Computed values

Compound  Space group  System  Functional  Result
Ra2BaWO6  Fm-3m  compare: elements  RPBE  V_0 (RPBE) 18.63 Å^3/atom; RPBE enthalpy of formation ΔH_f at 0 K -2.409 eV atom⁻¹
Ca2YSe  P4/nmm  compare: mixture  RPBE  V_0 (RPBE) 35.32 Å^3/atom; RPBE enthalpy of formation ΔH_f at 0 K -0.827 eV atom⁻¹
K2BaTe2  P-3m1  compare: mixture  RPBE  V_0 (RPBE) 47.03 Å^3/atom; RPBE enthalpy of formation ΔH_f at 0 K -1.297 eV atom⁻¹
NaAl(CO3)2  R-3  compare: mixture  RPBE  V_0 (RPBE) 10.74 Å^3/atom; RPBE enthalpy of formation ΔH_f at 0 K -1.776 eV atom⁻¹
AgNOF4  P21/c  compare: mixture  RPBE  V_0 (RPBE) 17.71 Å^3/atom; RPBE enthalpy of formation ΔH_f at 0 K -0.798 eV atom⁻¹
ThCu5Sb3  Cmcm  compare: mixture  RPBE  V_0 (RPBE) 19.98 Å^3/atom; RPBE enthalpy of formation ΔH_f at 0 K -0.146 eV atom⁻¹
YPt7Al4  I4/mmm  compare: mixture  RPBE  V_0 (RPBE) 15.99 Å^3/atom; RPBE enthalpy of formation ΔH_f at 0 K -1.003 eV atom⁻¹
MnCu2  Pbcm, #57  compare: mixture  RPBE  V_0 (RPBE) 12.93 Å^3/atom; RPBE enthalpy of formation ΔH_f at 0 K 0.020 eV atom⁻¹; maximum local magnetic moment (RPBE) 3.26 μB
NbPt3Si  P4/nmm, #129  compare: mixture  RPBE  V_0 (RPBE) 16.26 Å^3/atom; RPBE enthalpy of formation ΔH_f at 0 K -0.704 eV atom⁻¹
Ni3Pt4  I4/mmm, #139  compare: mixture  RPBE  V_0 (RPBE) 14.05 Å^3/atom; RPBE enthalpy of formation ΔH_f at 0 K -0.096 eV atom⁻¹; maximum local magnetic moment (RPBE) 0.87 μB
Fe2Be17  R-3m, #166  compare: mixture  RPBE  V_0 (RPBE) 8.32 Å^3/atom; RPBE enthalpy of formation ΔH_f at 0 K -0.096 eV atom⁻¹; maximum local magnetic moment (RPBE) 0.52 μB